When alpha-Y2TiO5 is calculated with HSE, the calculated minimum direct band gap is 5.40 eV, the density is 4.76 g/cm³ and the energy relative to the most stable decomposition products is -29 meV atom⁻¹.
We ran HSE on MgBe3Ge2O8 in P3 and found that its calculated minimum direct band gap is 4.90 eV.